DFT results

crystal; system; theory; remark; result
gas-phase reaction Si(nPr)(OMe)3 + HF → Si(nPr)F(OMe)2 + MeOH; -; transition-state theory on PBE0-D3(BJ); "not checked against measurements; the barrier from the reactants' complex may be much higher"; "log10 of the pseudo-first-order rate constant in s⁻¹ at 100 Pa of co-reactant and 200 °C -3.8; log10 of the pseudo-first-order rate constant in s⁻¹ at 100 Pa of co-reactant and 300 °C -2.8; log10 of the pseudo-first-order rate constant in s⁻¹ at 100 Pa of co-reactant and 400 °C -2.1"
c-elemental silicon; Sn_Si–Te_Si, charge +2, atom: Te with 3 Si at 2.60 Å and 1 Sn at 2.83 Å, part of the defect; HSE06 ΔSCF on r2SCAN geometries; "such values missed their lab check, which had only other elements; one k-point can split like atoms by about 0.3 eV"; Te 3d core-level binding energy shift relative to substitutional Te on the Si site in charge state +2 -0.21 eV